Simulation summary

Compound, Case, Theory, Remark, Result
Si(110) covered with hydrogen except at the reacting site, "band of the Si-H stretch of SiH bonded to three Si (2 modes per cell) at the reacting site before the step SiH2Cl2(g) → SiH2Cl* + Cl* (at two bonded surface atoms (bare Si and bare Si)), cell area 1.3 nm²", PBEsol, not checked against measurements, infrared band strength per cell for out-of-plane polarisation 14 km/mol
OH-terminated α-cristobalite SiO2(101) with 4.9 single Si-OH groups per nm², "band of the torsion of OH bonded to Si (one mode per cell) at the reacting site after the step O-H* + HfCl4 → O-HfCl3* + HCl, cell area 1.6 nm²", PBEsol, "not checked against measurements; the product may have lower forms; rough, from few k-points", in-plane infrared intensity Ix + Iy per cell 110 km/mol